Simulation summary

Compound; Symmetry; Case; Theory; Remark; Result
Pt6Zn8Al; R-3; neutral H at an interstitial site (H_i), 30-atom supercell, elemental reference states; PBEsol; -; formation energy 0.08 eV
SrCoNiP2; I-4m2; (100) slab, 3.8-Å-thick slab; HSEsol; doubtful; computed electronic band gap 0.57 eV
Cu2Zn3; Fdd2; (100) surface, 6.5 Å film; HSE06; doubtful: the cells may differ in a second way, such as a distortion that only some of them made, so their differences needn't come from the stated change; DOS within ~0.2 eV of EF 0.296 states/eV per atom
Ti2CrIr; P4/mmm; -; r2SCAN; doubtful: a missing or small moment may come from starting with too little spin, or none; "lattice parameter a 4.336 angstrom; length of lattice vector c 3.025 angstrom"
Sc3RhGaAl2SnGe; Pm; -; SevenNet-0 (machine-learned potential); -; "transverse elastic wave velocity in the polycrystal 1.948 km s⁻¹; Debye temperature from elastic constants 247.2 K"
SnSbTe3; P21/m; P-for-Sb substitution (PSb), substitution level 1/8; HSE06; doubtful: it includes the strain energy of another functional's geometry; substitutional energy 0.81 eV
Mg3IrZn8; P3m1; neutral antisite Zn on the Mg sublattice (ZnMg) (next to 1 Ir, 3 Mg and 12 Zn), 36-atom supercell, elemental reference states; PBEsol; -; formation energy 0.74 eV
Hg3ZrSe2Br6; P21/c; -; DD-r2SCANH; -; "computed largest energy gap near the Fermi level 3.667 eV; computed occupied-unoccupied gap 3.667 eV"
CaNi4O8; R-3m; Se-for-O substitution (SeO) (site 1 of 2), substitution level 1/16; r2SCAN+rVV10; -; "M_tot per cell 3.97 Bohr magnetons; maximum site-projected spin moment 1.691 Bohr magnetons"
ScCr3W2; Cm; -; PET-OMat-S (machine-learned potential); -; bulk modulus B 188 GPa
Fe4Pt5Ni; P4/mmm; -; EAM (force field); -; "elastic modulus C44 87.74 GPa; Poisson's ratio νH in the Hill approximation 0.378; polycrystalline longitudinal sound velocity 4.206 km s⁻¹; transverse elastic wave velocity in the polycrystal 1.865 km s⁻¹; Debye temperature from elastic constants 268.0 K"
TiSi7C8; Cm; neutral Si vacancy (VSi) (site 2 of 7), calculated in a cell of 32 atoms; GFN1-xTB (tight binding); doubtful: the cell, or its vacuum, may be too small for this result; "computed largest energy gap near the Fermi level 0.341 eV; computed occupied-unoccupied gap 0.341 eV"
MgNiIn5; P4/mmm; Ag substituting for Mg, 1 in 4; r2SCAN+SOC; -; DOS within ~0.4 eV of EF 0.411 states/eV per atom
Nb5WMn4; P4/mmm; (101) surface, 9.0 Å film; HSE06; -; "DOS within ~0.2 eV of EF 0.477 states/eV per atom; degree of spin polarisation around EF 1.24 %; maximum site-projected spin moment 4.224 Bohr magnetons"
Hf3MnN; Cmcm; (110) slab, 6.2-Å-thick slab; PBEsol; -; "DOS within ~0.2 eV of EF 0.857 states/eV per atom; degree of spin polarisation around EF -3.65 %; maximum site-projected spin moment 2.935 Bohr magnetons"
InClBr2; C2; -; HSEsol; -; computed direct band gap 4.087 eV